Ra₂ScPtO₆ [Fm-3m, #225] was studied in MGGAC, where its DOS within ~0.4 eV of E_F equals 0.581 states/eV per atom.
Within LDA, a neutral Ni interstitial in Ti6NiBi2 [P31m] (27-atom cell) is found to have a DOS within ~0.4 eV of E_F of 0.982 states/eV per atom.
A neutral Ni vacancy (4-fold site) in HfNi7As2 [I4/mmm] (50-atom cell) was studied in r²SCAN, where its DOS within ~0.4 eV of E_F equals 0.427 states/eV per atom.
Within r²SCAN, a neutral Cu-on-Ti antisite in HfTiCu2Ge4 [P4mm] (32-atom cell) is found to have a DOS within ~0.4 eV of E_F of 0.361 states/eV per atom.
La₃TlC [Pm-3m, #221] was studied in r²SCAN, where its DOS within ~0.4 eV of E_F equals 0.627 states/eV per atom.
Within GGA-PBEsol, a neutral H interstitial in Zr4SnC2Sb [P-6m2] (32-atom cell) is found to have a DOS within ~0.4 eV of E_F of 0.405 states/eV per atom.
Within HSEsol, a neutral native F interstitial in BaO₂F [R3m, #160] (simulation box of 32 atoms) (remark: doubtful: the cells may be in different spin or electronic states, so their differences needn't come from the stated change) is found to have a DOS within ~0.4 eV of E_F of 0.317 states/eV per atom.
Within HSE, a neutral Cu antisite on the Ni site (6-fold site) in CuCo₃Ni₂S₈ [R3m, #160] (simulation box of 28 atoms) is found to have a DOS within ~0.4 eV of E_F of 0.322 states/eV per atom.
Within HSE, Zr substituting for Fe in Co2FeSi [Fm-3m] (1 in 8) is found to have a DOS within ~0.4 eV of E_F of 0.141 states/eV per atom, a near-E_F spin polarization of 99.31 %, a net spin magnetisation per cell of 44 μB and a maximum local spin moment of 3.323 μB.
A F atom occupying a N lattice site in Ca₄Pd₂N [I4/mmm, #139] (site fraction 1/5) was studied in r2SCAN+rVV10, where its DOS within ~0.4 eV of E_F equals 0.443 states/eV per atom.
Within HSE, a Sn atom occupying a Si lattice site (next to 6 Pt and 3 Ti) in Ti₃Pt₄Si₄ [C2/m, #12] (site fraction 1/12) is found to have a DOS within ~0.4 eV of E_F of 0.276 states/eV per atom.
Within HSE, Nb₄NiAs [P4/mcc, #124] is found to have a DOS within ~0.4 eV of E_F of 0.579 states/eV per atom.